Computed values

- VO3H (P2_1/m, no. 11): r2SCAN+rVV10 electron band mass 3.20 m0
- BaScMgBi2 (I-4m2, no. 119): r2SCAN+rVV10 logarithmic volume derivative of the magnetic moment 1.64, B 37.7 GPa
- TaPd5Cu2 (I4/mmm): DFT-r2SCAN mean atomic volume 14.2 A^3/atom
- Gd3RhAu2In3 (P-62m, no. 189): DFT-r2SCAN Au 5d PDOS per atom integrated over occupied states 9.5, DOS-weighted average of E − E_F over occupied Au 5d states -5.12 eV, In 5s PDOS per atom integrated over occupied states 1.1, DOS-weighted average of E − E_F over occupied In 5s states -5.81 eV, In 5p PDOS per atom integrated over occupied states 2.2, DOS-weighted average of E − E_F over occupied In 5p states -2.46 eV
- Ca2Pd5Sn (I4mm, no. 107): DFT-r2SCAN Ca 3d contribution to N(E_F) in states per eV per Ca atom 0.079, Pd 4d contribution to N(E_F) in states per eV per Pd atom 0.19, Sn 5s contribution to N(E_F) in states per eV per Sn atom 0.031, Sn 5p contribution to N(E_F) in states per eV per Sn atom 0.41
- NaBa6 (P-1, no. 2): DFT-r2SCAN ΔE_f 0.00 eV atom⁻¹
- La2Rh4AuAs3 (P-4m2, no. 115): DFT-r2SCAN La 5d PDOS per atom integrated over occupied states 2.1, DOS-weighted average of E − E_F over occupied La 5d states -2.88 eV, La 4f PDOS per atom integrated over occupied states 0.2, DOS-weighted average of E − E_F over occupied La 4f states -1.95 eV, Rh 4d PDOS per atom integrated over occupied states 8.3, DOS-weighted average of E − E_F over occupied Rh 4d states -2.75 eV
- TiPd12Sb3 (P4/mmm, no. 123): DFT-r2SCAN Ti 3d PDOS per atom integrated over occupied states 2.6, DOS-weighted average of E − E_F over occupied Ti 3d states -2.78 eV, Pd 4d PDOS per atom integrated over occupied states 9.3, DOS-weighted average of E − E_F over occupied Pd 4d states -3.20 eV, Sb 5s PDOS per atom integrated over occupied states 1.6, DOS-weighted average of E − E_F over occupied Sb 5s states -10.14 eV
- Yb3Cu4Si4 (Immm, no. 71): DFT-r2SCAN magnetization 0.060 T, spin polarization ratio at the Fermi level -53 %
- Sc2ZrGa (P4/mmm): DFT-r2SCAN L* (CIELAB colour) 78, a* 4, CIELAB b* 5, CIELAB chroma C* 6
- Ce2Ni5C3 (P4/mbm, no. 127): DFT-r2SCAN elastic stiffness constant C11 289 GPa, elastic stiffness constant C12 145 GPa, elastic stiffness constant C13 82.0 GPa, elastic stiffness constant C33 205 GPa, elastic stiffness constant C44 33.6 GPa, elastic stiffness constant C66 70.7 GPa
- CsK2PuO5 (Immm, no. 71): r2SCAN+U E_hull 0.0 meV per atom, density 5.20 g/cm³
- Li2SiOS2 (Cmc2_1, no. 36): DFT-HSE06 calculated smallest valence-to-conduction band separation at the same k-point 4.79 eV, calculated E_gap with SO coupling 4.79 eV
- ScZrFe10 (Pmmm, no. 47): DFT-r2SCAN mean atomic volume 13.9 A^3/atom
- RbVH2Cl8 (P-1, no. 2): DFT-HSE06 calculated electronic band gap 1.95 eV
- K3CdF6 (P-1, no. 2): DFT-r2SCAN net spin moment 0.10 Bohr magnetons per atom
- Ti3AsTe3 (P6_3/m, no. 176): r2SCAN+rVV10 As quadrupolar coupling magnitude 7.70 MHz, highest-frequency As NQR line 3.99 MHz, principal component of the electric field gradient at the tellurium site 7.41 ×10²¹ V/m², η_Q(Te) 0.74
- MnAlPa2O8 (C2/m, no. 12): DFT-r2SCAN energy separation to the next valence band of the same spin 0.04 eV
- D022 MoNi3: DFT-r2SCAN ΔE_f -0.03 eV atom⁻¹
- Zr2Al (Cmcm, no. 63): DFT-r2SCAN principal component of the electric field gradient at the aluminum site -1.50 ×10²¹ V/m², η_Q(Al) 0.50, Al quadrupolar coupling magnitude 5.31 MHz, highest-frequency Al NQR line 1.52 MHz
- Ta2Ni9Al (P4/mmm, no. 123): DFT-r2SCAN Ta 5d PDOS per atom integrated over occupied states 4.1, DOS-weighted average of E − E_F over occupied Ta 5d states -4.23 eV, Ni 3d PDOS per atom integrated over occupied states 8.8, DOS-weighted average of E − E_F over occupied Ni 3d states -2.80 eV, Al 3p PDOS per atom integrated over occupied states 2.6, DOS-weighted average of E − E_F over occupied Al 3p states -4.56 eV
- hexagonal perovskite NaBa3Ru2O9: DFT-r2SCAN mean atomic spin moment of ruthenium including its induced spin density 2.4 Bohr magnetons
- NbPdPt2 (Pmmn, no. 59): DFT-r2SCAN (remark: metallic, and in good metals electrons carry most of the heat) bulk-to-shear modulus ratio 2.78, speed of sound (longitudinal) 4.88 km/s, transverse wave speed c_T 2.41 km/s, Debye velocity 2.70 km/s, T_D 323 K, amorphous limit of the lattice thermal conductivity 0.87 W m⁻¹ K⁻¹
- Y2AuIn (Fm-3m): DFT-r2SCAN Y 4d contribution to N(E_F) in states per eV per Y atom 0.74, Au 5d contribution to N(E_F) in states per eV per Au atom 0.088, In 5s contribution to N(E_F) in states per eV per In atom 0.025, In 5p contribution to N(E_F) in states per eV per In atom 0.19